{"compound": "Mg2In4Bi3", "space_group": "P-1", "method": "r2SCAN+rVV10", "average volume per atom [Å3/atom]": 27.8}